Calculated properties

tetragonal (P42/nmc) HfO2 co-doped with 6.25 at.% Y and 3.12 at.% Mo (cation basis), stress-free, one quasi-random Hf29Y2MoO64 cell | r²SCAN+rVV10 (remark: the cell is held, and may deform if free) | mean Born charge of yttrium: 4.00 e | mean Born charge of hafnium: 5.28 e | mean Born charge of molybdenum: 5.81 e | mean Born charge of oxygen: -2.61 e